First-principles data

Q: What does DFT-PBE give for WMoS4 [P-6m2]?
A: The mean electron effective mass is 0.56 electron masses.

Q: What does DFT-r2SCAN give for AlGaP2O8 [C2] ((1+1) SL)?
A: The mean electron effective mass is 0.55 electron masses.

Task: estimate the DFT-r2SCAN result for Zn4TeSeS2 [Pm] ((2+2) SL).
Answer: mean electron effective mass 0.17 electron masses

Q: What does DFT-r2SCAN give for AlIn2GaN4 [Cm] ((1+1) SL)?
A: The mean electron effective mass is 0.13 electron masses.

Task: estimate the DFT-PBEsol result for SrPbBiTaO6 [Amm2] ((2+2) SL).
Answer: mean electron effective mass 0.61 electron masses

Task: estimate the vdW-DF-cx result for Cs2MgCdBr6 [P-3m1] ((1+1) SL).
Answer: mean electron effective mass 0.44 electron masses

Q: What does WC give for Cd3ZnS2TeSe [Pm] ((2+2) SL)?
A: The mean electron effective mass is 0.08 electron masses.

Q: What does PBE+D3 give for InGaB2P2Sb2 [P3m1] ((1+1) SL)?
A: The mean electron effective mass is 0.31 electron masses.

Q: What does DFT (LDA) give for In2AlGaP2As2 [Pm] (3 + 3 superlattice)?
A: The mean electron effective mass is 0.06 electron masses.

Task: estimate the TPSS result for K2SnGeSb2 [P3m1] ((1+1) SL) (remark: doubtful: the gap is so narrow that the bands may be inverted).
Answer: mean electron effective mass 0.21 electron masses

Task: estimate the GLLB-SC result for Mg6SSe5 [Cm].
Answer: mean electron effective mass 0.25 electron masses

Q: What does PBEsol+U give for Sr2ZrTiO6 [P4/mmm] (1 + 1 superlattice) (remark: doubtful)?
A: The mean electron effective mass is 0.72 electron masses.